First-principles data

Task: estimate the DFT-PBEsol result for the point defect P_{C} in Si2CGe [P3m1] (site fraction 1/9).
Answer: density of states within about 0.4 eV of the Fermi level 0.240 states/eV per atom

Task: estimate the revPBE result for MoRe2O9 [Cmmm] (remark: doubtful).
Answer: density of states within about 0.4 eV of the Fermi level 0.291 states/eV per atom

Task: estimate the DFT-PBEsol result for Cd4Te3S [Pm-3m] (remark: doubtful).
Answer: density of states within about 0.4 eV of the Fermi level 0.305 states/eV per atom

Task: estimate the DFT-PBE result for Sn2HgAu9 [C2].
Answer: density of states within about 0.4 eV of the Fermi level 0.299 states/eV per atom

Q: What does r2SCAN+rVV10 give for TaMo2ReS8 [Pmm2]?
A: The density of states within about 0.4 eV of the Fermi level is 0.358 states/eV per atom.

Task: estimate the r2SCAN+rVV10 result for TiSnS4 [C2/m].
Answer: density of states within about 0.4 eV of the Fermi level 0.117 states/eV per atom

Q: What does DFT-PBEsol give for an ultrathin sheet of Nb2CS2?
A: The density of states within about 0.4 eV of the Fermi level is 0.286 states/eV per atom.

Task: estimate the DFT-PBE result for Al2Hf4CN [P-3m1].
Answer: density of states within about 0.4 eV of the Fermi level 0.340 states/eV per atom

Task: estimate the optB88-vdW result for HfTe2 (hafnium ditelluride) [C2/m].
Answer: density of states within about 0.4 eV of the Fermi level 0.219 states/eV per atom

Q: What does DFT-PBE give for a neutral Hg-on-Mn antisite in HgMnO3 [Pm-3m] (40-atom cell) (remark: doubtful)?
A: The density of states within about 0.4 eV of the Fermi level is 0.406 states/eV per atom and the spin polarisation near the Fermi level is 54.79 %.

Task: estimate the rSCAN result for Co6TiGe6 [P6/mmm].
Answer: density of states within about 0.4 eV of the Fermi level 0.617 states/eV per atom

Task: estimate the DFT-PBEsol result for TiSc3N4 [Pm-3m].
Answer: density of states within about 0.4 eV of the Fermi level 0.166 states/eV per atom